titanium(II) bromide, ultrathin sheet, uniaxial strain of +2.4% parallel to the shortest primitive vector by DFT-LDA → calculated bandgap energy 0.15 eV
TeMoO6, ultrathin sheet by GGA-PBE → DOS(E_F) 0.241 states/eV per atom
ordered Ge1.5Si1.5N4 (space group P-6) by GLLB-SC (remark: doubtful) → harmonic mean of the directional hole effective masses 7.839 m_e
LaH2F (space group P4/mmm) by GGA-PBE → V/N 24.9 Å³ per atom
Co2Hf3Sn4 (space group Cm) by GGA-PBE → enthalpy of formation -0.20 eV atom⁻¹
SrC2N2S2 (space group C2/c) by GGA-PBE (remark: doubtful: it includes the strain energy of another functional's geometry) → enthalpy of formation -0.48 eV atom⁻¹
Cs2CoSe2 (space group Ibam), -1.6% biaxial strain in the (100) plane by GGA-PBEsol (remark: not the ground state) → max. atomic spin moment m_s 2.147 μB, average in-plane normal stress (+ tensile, − compressive) -0.051 GPa
ordered In0.5Al0.5N (space group P4/mmm) by GGA-PBE → V/N 11.1 Å³ per atom
Pb3HfTi2S9 (space group Cmmm) by r2SCAN meta-GGA → a-axis lattice constant 6.858 angstrom, unit-cell edge length b 21.00 angstrom, lattice parameter c 4.811 angstrom, ρ_calc 5.678 g/cc, mean nearest-neighbor separation 2.488 angstrom
SrSn3Te4 (space group Pm-3m) by GGA-PBEsol (remark: doubtful: the gap is so narrow that the bands may be crossed or inverted) → calculated lowest direct band-gap energy E_dir 0.105 eV
Mg2Co3Cu3C2 (space group P-4m2) by LAK (remark: doubtful: it includes the strain energy of another functional's geometry) → enthalpy of formation 0.30 eV atom⁻¹
NbZr2O6 (space group Immm) by GGA-PBE (remark: without LO-TO splitting) → maximum zone-center phonon frequency (no LO-TO splitting) 618 cm^-1